1. zinc-blende GeSi [F-43m], Sr on Si's site, ordered model, neutral, Sr relaxed off the site, like an interstitial beside a vacancy, 1e20 defects/cm³: HSE06 (partly with r2SCAN force constants) + T-matrix and Boltzmann transport (remark: the same calculation in r2SCAN missed its lab check; rough, as its electronic state depends on the k-points; the real, disordered material conducts heat much less well; rough, as an atom is too loosely held to be harmonic) loss of lattice thermal conductivity (LTC) at 300 K 80 %, thermal resistivity increment ΔW (300 K) 29 m K/kW